First-principles data

1. adsorbate-free Rh(111), surface Rh atom (bonded to 9 Rh, and to 2 C of the adsorbate; 0.2 Å above the adsorbate-free surface's top heavy atom) beside intact adsorbed C2H4, surface concentration Γ = 1.01 nm⁻²: r2SCAN on r2SCAN+rVV10 geometries ground-state QTAIM charge of Rh 0.06 e, atoms-in-molecules (AIM) charge on Rh with the core vacancy present and its charge counted -0.06 e